Compound  Symmetry  Case  Method  Average electron effective mass [m₀]
CdZn4S4Se  #160  -  mBJ  0.27
Ga4TeSe2S  #156  -  DFT-LDA  0.10
YSc2InN4  #10  biaxially strained by +2.4% in the (001) plane  r2SCAN meta-GGA  0.34
MoSeTe  R3m  -  PBE+D3(BJ)  0.54